DFT results

Formula & Space group & Functional & Density of states within about 0.2 eV of the Fermi level [states/eV per atom] \\
\hline
MoNbTa2P4 & No. 156 & hybrid DFT (HSE06) & 0.270 \\